{"compound": "Sb4SeTe5", "system": "sheet, +2% biaxial strain in its plane", "method": "PET-MAD-S 1.6 (machine-learned potential)", "energy difference ΔE with respect to the unstrained lattice [meV/atom]": 5.511, "mean in-plane stress (σ_xx + σ_yy)/2 (negative in compression) [N/m]": 1.346}
{"compound": "Tl2NiSnTe4", "space_group": "I-42m", "method": "LDA", "average DOS within approximately ±0.2 eV of the Fermi level [states/eV per atom]": 0.840, "near-E_F spin polarization [%]": -3.32, "highest spin moment of any atom [μ_B]": 0.073}
{"compound": "CoCuAl3", "space_group": "P3m1", "method": "r2SCAN", "average DOS within approximately ±0.2 eV of the Fermi level [states/eV per atom]": 0.256}
{"compound": "Mg2HfTiO6", "space_group": "Fm-3m", "method": "LDA", "average electron effective mass [m_e]": 0.28}
{"compound": "Al2Cu", "space_group": "P-3m1", "method": "PET-OMat-S (machine-learned potential)", "remark": "without LO-TO splitting", "highest optical phonon frequency at Γ [1/cm]": 339}
{"compound": "cubic LaAlO3", "system": "+1.6% strain along [111], no Poisson relaxation", "method": "PBE", "energy difference ΔE with respect to the unstrained lattice [meV/atom]": 3.286, "uniaxial stress (+ tensile, − compressive) [GPa]": 5.921}
{"compound": "Ru4GeSi3", "space_group": "R3", "method": "MACE-MPA-0 (machine-learned potential)", "shear modulus (VRH average) [GPa]": 107.3, "E_VRH [GPa]": 266.1, "elastic modulus C11 [GPa]": 341.6, "elastic modulus C12 [GPa]": 110.5, "elastic modulus C13 [GPa]": 73.24, "elastic modulus C33 [GPa]": 341.3}
{"compound": "AlSb", "space_group": "F-43m", "system": "uniaxial strain ε = -1.6% along [110]", "measured": "unstrained AlSb (F-43m): smallest direct gap 2.21 eV (298 K)", "method": "GW (G0W0 from PBE)", "calculated minimum direct band gap [eV]": 2.282}
{"compound": "TiTaCo6", "space_group": "P4/mmm", "system": "+4.5% biaxial strain in the (100) plane", "method": "EAM (force field)", "energy difference ΔE with respect to the unstrained lattice [meV/atom]": 20.46, "mean in-plane normal stress in the tension-positive convention [GPa]": 5.040}
{"compound": "Cu4In3AlO8", "space_group": "C2/m", "method": "SevenNet-l3i5 (machine-learned potential)", "formation energy [eV/atom]": -1.34}
{"compound": "Pb2Ti2P3F3", "space_group": "Pmmm", "method": "LDA", "formation energy [eV/atom]": -1.51}
{"compound": "Si6C5Ge", "space_group": "P3m1", "method": "PBE", "remark": "doubtful", "average DOS within approximately ±0.4 eV of the Fermi level [states/eV per atom]": 0.136}
{"compound": "YAlGa2N4", "space_group": "I-4", "system": "uniaxial strain ε = +0.8% along [001]", "method": "optB88-vdW", "average electron effective mass [m_e]": 0.26}
{"compound": "Mg3PAs", "space_group": "Cmme", "method": "AM05", "harmonic average of the effective mass of holes over crystal directions [m_e]": 0.447}
{"compound": "Li2Ca2AsSb", "space_group": "P4mm", "method": "HSE06@PBE", "calculated band-gap energy [eV]": 1.40}
{"compound": "YSc2N3", "space_group": "P-3m1", "method": "r2SCAN", "incompressibility [GPa]": 195}